[DFT (LDA)] ScPdCuNi3 [R3m] (remark: doubtful: it includes the strain energy of another functional's geometry): formation energy per atom = -0.36 eV/atom
[DFT (r2SCAN)] ordered CaGa₁.₅Al₀.₅, thin (010)-oriented layer, thickness: approx. 9 Å, indexing: ordered cell, substitution: Zn for outermost Al: electronic DOS in a window of about ±0.2 eV centered on the Fermi energy = 0.506 states/eV per atom
[MACE-MPA-0 (machine-learned potential)] CoPt₂ [I4₁/amd, No. 141], (001) face, 22.9-Å-thick slab: specific surface energy = 2.37 J/m2
[GFN1-xTB (tight binding)] B₁₅Ga₃O₂P₁₆ [Cm, No. 8], closely spaced impurity pair: electronic DOS in a window of about ±0.4 eV centered on the Fermi energy = 0.064 states/eV per atom
[DFT (r2SCAN)] Ca3Cu7Ga2 [C2/m], Ge substituting for Ga, 1 in 6: lattice parameter a = 9.129 Å, b-axis lattice constant = 5.279 Å, c = 8.763 Å, doped-site bond distance d_avg, averaged over the 6 nearest neighbours = 2.518 Å, per-atom volume change ΔV/V_0 = 0.223 %
[DFT (LDA)] ZrTi2Se6 [C2/m], sheet, 1 layer: electronic DOS in a window of about ±0.2 eV centered on the Fermi energy = 0.271 states/eV per atom
[DFT (r2SCAN)] Hf2Ir5Pt [Pbam], neutral H interstitial, 32-atom cell, from the pure elements: defect formation energy = 0.18 eV
[DFT (PBEsol)] In4AlP2Sb3 [C2]: bulk modulus B = 54 GPa